4H-SiC, diffusion of the S$_{\mathrm{Si}}$-V$_{\mathrm{Si}}$ complex, path: the lowest for long-range travel within one plane, charge +1 | hybrid DFT (HSE06) (remark: a rival form or path lies close; the supercell may bias an open shell's anisotropy; not checked against measurements) | strain derivative of the migration barrier for biaxial strain in the (001) plane (tensile positive): -258 meV/% | minimum strain derivative of the migration barrier over orientations, uniaxial stress along [100] (tensile strain positive): -199 meV/% | max. dE_m/dε over orientations (uniaxial stress ∥ [100], tensile ε > 0): 76 meV/%
monoclinic ZrO$_2$, Co hopping between interstitial positions, path: the lowest for long-range travel within one plane, charge +3 | DFT-PBEsol (remark: a change of spin could lower the barrier; a rival form or path lies close; the supercell may bias an open shell's anisotropy; not checked against measurements) | strain derivative of the migration barrier for biaxial strain in the (001) plane (tensile positive): -24 meV/% | strain derivative of the migration barrier for uniaxial stress along [100] (tensile strain positive): -63 meV/%
α-BeO, Ag hopping between interstitial positions, path: the lowest for long-range travel within one plane, charge 0 | hybrid DFT (HSE06) (remark: a rival form or path lies close; the supercell may bias an open shell's anisotropy; not checked against measurements) | strain derivative of the migration barrier for biaxial strain in the (001) plane (tensile positive): -103 meV/% | minimum strain derivative of the migration barrier over orientations, uniaxial stress along [100] (tensile strain positive): -86 meV/% | max. dE_m/dε over orientations (uniaxial stress ∥ [100], tensile ε > 0): 22 meV/%
ZnO, Fe hopping between interstitial positions, path: the lowest for long-range travel within one plane, charge +2 | DFT-PBEsol (remark: a rival form or path lies close; the supercell may bias an open shell's anisotropy; not checked against measurements) | strain derivative of the migration barrier for biaxial strain in the (001) plane (tensile positive): 1 meV/% | minimum strain derivative of the migration barrier over orientations, uniaxial stress along [100] (tensile strain positive): -7 meV/% | max. dE_m/dε over orientations (uniaxial stress ∥ [100], tensile ε > 0): 4 meV/%
rhombohedral LaAlO3 in R-3c, Cr migration by the interstitial mechanism, path: the lowest for long-range travel, charge +2 | DFT (r2SCAN) (remark: rough, as the host's stress is far from linear; a rival form or path lies close; the supercell may bias an open shell's anisotropy; not checked against measurements) | strain derivative of the migration barrier for biaxial strain in the (001) plane (tensile positive): -271 meV/% | minimum strain derivative of the migration barrier over orientations, uniaxial stress along [100] (tensile strain positive): -368 meV/% | max. dE_m/dε over orientations (uniaxial stress ∥ [100], tensile ε > 0): 93 meV/%